Simulation summary

| compound | symmetry | case | method | remark | isotropic ²⁹Si hyperfine coupling a [MHz] | axial ²⁹Si hyperfine coupling b (A∥ = a + 2b) [MHz] |
|---|---|---|---|---|---|---|
| 4H-SiC | #186 | B-P pair (B_C–P_C), 4H polytype, charge +1, spin 1/2, on the quasi-cubic site of C and the quasi-cubic site of C, about C1 symmetry, nucleus: Si with 4 C at 1.88 to 1.90 Å, 4.76 Å from the atom with the most spin | r2SCAN on HSE06 geometries | the isotropic part lacks core polarization | -6.40 | -2.98 |
| Si-I | - | Au-Sn pair (Au_Si–Sn_Si), charge +1, spin 1, about C3v symmetry, nucleus: Si with 4 Si at 2.36 to 2.37 Å, 5.73 Å from the atom with the most spin, mean of 3 alike | DD-PBE0 on HSE06 geometries | the ground state is unsure; the isotropic part lacks core polarization | -5.18 | -1.62 |
| alpha-quartz SiO2 | P3221 | Hg on Si's site, charge -1, spin 1/2, about C2 symmetry, nucleus: Si with 4 O at 1.60 to 1.62 Å, 6.23 Å from the atom with the most spin, mean of 2 alike | PBEsol on HSE06 geometries | the isotropic part lacks core polarization | -2.50 | -0.34 |
| β-Si3N4 | P63/m | Mg on Si's site next to interstitial O, charge -1, spin 1/2, about Cs symmetry, nucleus: Si with 4 N at 1.72 to 1.75 Å, 2.76 Å from the atom with the most spin | PBEsol on HSE06 geometries | the isotropic part lacks core polarization | 1.79 | -0.49 |